{"compound": "gamma-Si3N4", "space_group": "Fd-3m", "method": "r2SCAN", "remark": "doubtful: it includes the strain energy of another functional's geometry", "total-energy difference E − E_P63/m [meV/atom]": 163.8}
{"compound": "beta-Ge3N4", "system": "P63 starting geometry", "method": "PET-MAD-S 1.6 (machine-learned potential)", "total-energy difference E − E_P63/m [meV/atom]": 0.00}